Calculated properties

Ba₃CaZn₄Sn₄ [C2/m, monoclinic] by DFT-PBEsol => density of states within about 0.4 eV of the Fermi energy 0.362 states/eV per atom
V₅W₄ [I4/mmm, tetragonal] by DFT-PBEsol => calculated energy band gap 0.00 eV
Ru₂CoAl₂ [I4/mmm, tetragonal], (001) face, 7.0 Å film by HISS => WF 3.37 eV
Ga₂Al₂BAs₅ [Cm, monoclinic], Al_As× (site 4 of 5), 30-atom cell by hybrid DFT (HSE06) => calculated widest gap in the density of states around EF 0.257 eV, calculated electronic gap between occupied and empty levels 0.074 eV
ScAuZnAl, film with its surfaces parallel to the (110) planes, about 9 Å thick, with Li for the outermost Zn by hybrid DFT (HSE06) => density of states within about 0.2 eV of the Fermi energy 0.433 states/eV per atom
SrLa₃MgIn₃ [R3m, rhombohedral] by DFT-PBEsol => density of states within about 0.4 eV of the Fermi energy 0.779 states/eV per atom, La₄MgIn₃–Sr₄MgIn₃ mixing energy (R3̄m endmembers as reference) 6.150 meV atom⁻¹
NiAg4Al5 [Pm], Si substituting for Al (site 1 of 5), 1 in 20 by DFT-PBEsol => density of states within about 0.4 eV of the Fermi energy 0.286 states/eV per atom
LaFe₅Al₇ [C2, monoclinic] by DFT (r2SCAN) => density of states within about 0.4 eV of the Fermi energy 0.499 states/eV per atom, spin polarisation of the electronic states near the Fermi level -27.86 %, highest spin magnetic moment among all atomic sites 2.607 Bohr magnetons
In₃SbTe₆ [P2₁/m, monoclinic], Se_Te (site 1 of 6), 1 in 24 by r²SCAN+D4 => calculated widest gap in the density of states around EF 0.249 eV, calculated electronic gap between occupied and empty levels 0.249 eV
RhNiCu₂ [I4̄m2, tetragonal] by DFT (r2SCAN) (remark: without LO-TO splitting) => highest-frequency Γ mode without LO–TO splitting 262 cm⁻¹
Ti₂Sn₂S₅Se₃ [Cm, monoclinic], P_S (site 3 of 4), 1 in 10 by DFT (r2SCAN) => calculated electronic gap between occupied and empty levels 0.000 eV
Sc₅Ag₄Al [P4/mmm, tetragonal] by r²SCAN+D3(BJ) => ΔEf -0.33 eV atom⁻¹